First-principles data

rhombohedral Ba₃Mn₂O₈ in R3̄m by Boltzmann equation in r2SCAN+U -> share of the lattice thermal conductivity that is tunnelling between modes at 300 K by the Boltzmann equation in r2SCAN+U 32.00 %, mean width of the phonons, as a share of their frequency, in r2SCAN+U at 300 K 7.2 %
ternary skutterudite Ge3Ir2S3 in R-3, (10-11) surface by r2SCAN+rVV10 -> surface energy 1.3 J/m2
orthorhombic Sc₃Cu₄Ge₄ in Immm by r²SCAN -> resistivity at 300 K 20 μΩ cm
orthorhombic LiSrTl₄(010) surface in Cmcm by r²SCAN -> work function 3.7 eV
monoclinic Nb₃Rh₇ in C2/m by r²SCAN -> magnetic moment 0.0 μB/atom
monoclinic Ca₂(O₂)F₂ in C2/m, temperature: 300 by Boltzmann equation in PET-MAD, on a structure that the potential relaxed and DFT didn't -> share of the lattice thermal conductivity that is tunnelling between modes at 300 K by the Boltzmann equation in a learned potential 5.28 %, share of the heat-carrying phonons' scattering that is by four-phonon collisions at 300 K by the Boltzmann equation in a learned potential 10.3 %, free path beyond which half of the heat is carried at 300 K by the Boltzmann equation in a learned potential 11.7 nm, lattice thermal conductivity along a at 300 K by the Boltzmann equation in a learned potential 8.77 W/(m K), lattice thermal conductivity along b at 300 K by the Boltzmann equation in a learned potential 8.73 W/(m K), lattice thermal conductivity along c at 300 K by the Boltzmann equation in a learned potential 7.61 W/(m K)
tetragonal PrZnSbO in P4/nmm by r2SCAN+rVV10 -> shear modulus 29 GPa, Young's modulus 77 GPa
BaAl(BO3)F2 in P-62c by r2SCANh, of the electrons alone, at long wavelengths -> birefringence 0.037, refractive index 1.617
A15 Nb3Sn in Pm-3n by r2SCAN, from the Fermi surface -> mean plasma frequency 3.55 eV
orthorhombic VO in Pmmn by r2SCAN+U, with HSE06's ε∞ -> highest vibration at Γ, with the longitudinal shift 636 cm⁻¹, largest principal refractive index 2.40
monoclinic La₂NiRhO₆(101̄) surface in P2₁/c by r²SCAN -> surface energy 1.4 J/m2
orthorhombic ScMg₂Zn in Pmma, spin-orbit: if heavy by phonons alone in r2SCAN, at 300 K -> phonon-limited resistivity at 300 K in r2SCAN, with any correction for spin-orbit coupling 28.28 μΩ cm, mean free path of electrons at 300 K in r2SCAN, with any correction for spin-orbit coupling 5.9 nm
monoclinic BiSbTe₃ in P2₁/m by r2SCAN+rVV10 -> magnetic moment 0.0 μB/atom
BeSiP2 in I-42d by HSE -> calculated band gap 1.9 eV
NaInS2 in R-3m by HSE -> calculated least direct gap 3.03 eV, calculated band gap with spin-orbit coupling 2.80 eV [experiment: band gap 2.3 eV]
trigonal GaAlN₂ in P3m1 by Boltzmann equation in r2SCAN -> share of the lattice thermal conductivity that is tunnelling between modes at 300 K by the Boltzmann equation in r2SCAN 0.00 %, ratio of the best direction's lattice thermal conductivity to the worst's at 300 K by the Boltzmann equation in r2SCAN 1.61, lattice thermal conductivity in its worst direction at 300 K by the Boltzmann equation in r2SCAN 132.65 W/(m K), mean width of the phonons, as a share of their frequency, at 300 K by the Boltzmann equation in r2SCAN 0.30 %, mean lattice thermal conductivity in r2SCAN at 300 K 186.3 W/(m K)